Crystal; Symmetry; System; Theory; Remark; Result
Mg5Y; -; (101) film, about 13 Å thick ({301} on the underlying tetragonal axes); MGGAC; -; workfunction 3.58 eV
TiAl3-type Pd3In; -; point defect Sb(Pd) (site 2 of 2), 16.7% Sb; DFT-r2SCAN; -; "unit-cell edge length a 3.904 angstrom; lattice constant c 8.981 angstrom; avg. dopant–NN distance (12 neighbors) 2.921 angstrom; lattice volume change on a per-atom basis 7.018 %"
CsKSc2Te4; C2/m; -; BLYP; doubtful; electron effective mass m* 0.75 m_0
Pd2Se3; R-3c; S substituting for Se, 1 in 24; DFT-r2SCAN; -; "unit-cell edge length a 6.464 angstrom; lattice constant c 16.84 angstrom; avg. dopant–NN distance (4 neighbors) 2.480 angstrom; lattice volume change on a per-atom basis -0.569 %"
Ni3Cu4; C2/m, No. 12; (001) face, 10.4 Å film; DFT-PBEsol; -; workfunction 4.56 eV
ZrNiGe; P4/nmm, No. 129; -; PET-OMat-S (machine-learned potential); -; volume 16.0 Å^3/atom
Cu2Ga2S3Te; C2; As substituting for S (site 1 of 2), 1 in 12; DFT-PBEsol; doubtful; "cell spin magnetic moment 0.205 Bohr magnetons; maximum spin magnetic moment on a single atom 0.041 Bohr magnetons"
PdAu4In; C2/m, No. 12; (100) face, 8.7 Å film; DFT-HSE06; -; workfunction 4.92 eV
Ti2VN3; P21/m, No. 11; (010) face, 8.8 Å film; DFT-r2SCAN; -; workfunction 3.21 eV
Na2MgZrSe4; P2/m, No. 10; point defect Na(Zr)^{×}, 32-atom cell, from the pure elements; PET-OMat-S (machine-learned potential); -; E_form 4.42 eV
anti-CdI2-type tantalum hemicarbide; -; point defect Sn(Ta), 1 in 18; DFT-r2SCAN; -; mean density of states in a window of roughly ±0.4 eV centred on EF 0.251 states/eV per atom
CoNi5S8; I-4m2, No. 119; point defect V(Ni)^{×} (4-fold site), 28-atom cell; DFT-PBEsol; -; mean density of states in a window of roughly ±0.4 eV centred on EF 0.542 states/eV per atom
Mg4RhAu2Ag; R-3m, No. 166; (11-20) face, 4.5 Å film; DFT-r2SCAN; -; surface formation energy 1.02 J m⁻²
Zr7SnNb2C4N6; Cm, No. 8; middle pair; DFT-PBEsol; -; "unit-cell edge length a 11.23 angstrom; b-axis lattice constant 6.482 angstrom; lattice constant c 13.69 angstrom; minimum distance between the two tin atoms 4.573 angstrom"
Ca3CrN3; Cmcm, No. 63; (001) face, 12.5 Å film; DFT-HSE06; doubtful: it includes the strain energy of another functional's geometry; surface formation energy 0.85 J m⁻²
In3P2As; C2, No. 5; -; DFT-HSE06; -; volume 26.6 Å^3/atom
Ba2LaAu; P4mm, No. 99; (110) face, 11.1 Å film; DFT-PBEsol; -; workfunction 2.45 eV
full-Heusler TiMn2Al; -; (110) face, 8.3 Å film; DFT-r2SCAN; doubtful; "average nearest-neighbor distance 2.581 angstrom; geometric slab thickness excluding atomic radii 6.740 angstrom; min. internuclear distance 2.572 angstrom"
Pd2AuSn4; R-3m, No. 166; -; DFT-r2SCAN; -; volume 22.0 Å^3/atom
VFe2Pt2; -; (001) film, about 8 Å thick ({110} on the underlying tetragonal axes), with Ni for the outermost Pt; DFT-PBEsol; doubtful; workfunction 4.54 eV
GdTaO4; P2/c; Sc substituting for Gd, 1 in 4; DFT-r2SCAN; -; "calculated widest gap in the density of states around EF 4.442 eV; calculated HOMO-LUMO energy gap ΔEHL 4.442 eV"
BaN3Br; P21/m, No. 11; -; MACE-MPA-0 (machine-learned potential); -; elastic-constant Debye temperature TD 266.2 K
Sr4RuFe3O12; P4/mmm, No. 123; point defect V(O)^{×} (site 4 of 4), 40-atom cell; DFT-PBEsol; doubtful; "mean density of states in a window of roughly ±0.4 eV centred on EF 0.377 states/eV per atom; spin polarisation of the electronic states near the Fermi level -18.90 %; maximum spin magnetic moment on a single atom 3.072 Bohr magnetons"
Au7AgIn6Sn2; Pmm2, No. 25; point defect V(Au)^{×} (site 2 of 5), 32-atom cell; DFT-PBEsol; -; "average outward relaxation of the first-neighbor shell around the defect -0.074 angstrom; largest atomic shift in the host crystal 0.286 angstrom"